First-principles data

monoclinic Al₄SrO₇ [C2/c], oxygen-site phosphorus (P_O) (site 4 of 4), 1 out of 14 by r2SCAN+rVV10 => net spin magnetic moment per cell 1 Bohr magnetons, largest atomic spin magnetic moment 0.398 Bohr magnetons
tetragonal CuBa₂O₄ [I4/mmm], neutral vacant oxygen site (Va_O) (next to 1 Cu), 35-atom supercell by r2SCAN => mean radial displacement of the defect's first coordination shell (positive outward) 0.178 Å, maximum host-atom displacement 0.188 Å
rhombohedral Nb₂Ta₂Hf [R3̄m], neutral antisite tantalum on the hafnium sublattice (Ta_Hf), pure-element reservoirs, 35-atom supercell by r2SCAN => E_form -0.19 eV
tetragonal Al₃AgBa [I4mm], neutral antisite silver on the aluminum sublattice (Ag_Al) (5-fold site), pure-element reservoirs, 25-atom supercell by PBEsol => E_form 0.12 eV
Ba3SrAu6 [Amm2] by PBEsol => cell volume per atom 28.6 Å3/atom
rhombohedral AuRb₂Cl [R3̄m], neutral interstitial lithium (Liᵢ), pure-element reservoirs, 28-atom supercell by optB86b-vdW (remark: doubtful: it includes the strain energy of another functional's geometry) => E_form 0.15 eV
tetragonal In₄ZrSc₅ [P4/mmm] by r2SCAN+SOC => density of states within about 0.2 eV of the Fermi energy 0.764 states/eV per atom
monoclinic CuSrO₂ [P2₁/m] by PBEsol => cell volume per atom 14.1 Å3/atom
cubic AuSrP [P2₁3] by HSEsol => calculated minimum direct energy gap 1.449 eV
orthorhombic BiY₄Te₂S [Imma] by WC => density of states within about 0.4 eV of the Fermi energy 0.486 states/eV per atom
orthorhombic Al₂W [Fmmm] by r2SCAN => calculated bandgap 0.00 eV
orthorhombic In₃Zr₂Sc(100) surface [Cmmm], slab thickness = 13.2 Å by LDA => calculated bandgap 0.00 eV
monoclinic ScSb₃S₆ [P2₁/m], sulfur-site phosphorus (P_S) (site 4 of 6), 1 out of 24 by r2SCAN+D3(BJ) => substitutional energy 2.18 eV
triclinic ordered Ta₀.₅Nb₀.₅W₂ [P1̄] by AM05 => density of states within about 0.4 eV of the Fermi energy 0.469 states/eV per atom
monoclinic Mo₂Ta₄ZrHfC₆ [Pm] by HSE06 => formation energy from the elements -0.59 eV atom⁻¹
trigonal Mn₂CaI₆ [P3̄1m], iodine-site tellurium (Te_I), 1 out of 18 by rVV10 => calculated width of the largest electronic gap close to E_F 0.726 eV, calculated E_LUMO − E_HOMO 0.000 eV
tetragonal Al₄Ni₅Sc [P4/mmm], nickel-site silver (Ag_Ni) (14-fold site), 1 out of 20 by rev-vdW-DF2 => density of states within about 0.4 eV of the Fermi energy 0.490 states/eV per atom
trigonal Ga₂Pt₂SrBa(112̄0) surface [P3̄m1], slab thickness = 6.5 Å by HSE06 (remark: doubtful: it includes the strain energy of another functional's geometry) => surface energy σ 0.81 J m-2
monoclinic Au₂RbCs₃Sb₂ [Pm], antimony-site selenium (Se_Sb) (site 2 of 2), 1 out of 8 by PBEsol (remark: doubtful) => net spin magnetic moment per cell 0.245 Bohr magnetons, largest atomic spin magnetic moment 0.015 Bohr magnetons
chalcopyrite MgSiP2 [I-42d], Sr substituting for Mg, 1 in 10 by r2SCAN => cell parameter a 5.820 Å, unit-cell parameter c 9.996 Å, doped-site bond distance d_avg, averaged over the 4 nearest neighbours 2.857 Å, volumetric strain based on volume per atom 1.868 %
rhombohedral GaTi₆C(112̄0) surface [R3̄], slab thickness = 7.7 Å by HSE06 => work function φ 3.48 eV
hexagonal ordered Ta₀.₅Nb₀.₅Pd₃ [P6̄m2] by vdW-DF3-opt2 => density of states within about 0.4 eV of the Fermi energy 0.520 states/eV per atom, ΔH_mix relative to NbPd₃ (P63/mmc) and TaPd₃ (P63/mmc) -0.781 meV per atom
trigonal Al₃Pt₂ [P3̄m1], platinum-site titanium (Ti_Pt), 1 out of 18 by PET-OMAD-S (machine-learned potential) => substitutional energy 3.65 eV
Bi₂STeI₂, iodine-site bromine (Br_I) (site 2 of 2) in a sheet, 1 out of 12 by r2SCAN => cell parameter a 4.279 Å, lattice parameter b 7.548 Å, geometric thickness (center to center of the outermost atoms) 3.961 Å, doped-site bond distance d_avg, averaged over the 3 nearest neighbours 3.108 Å, per-atom area change ΔA/A_0 -0.491 %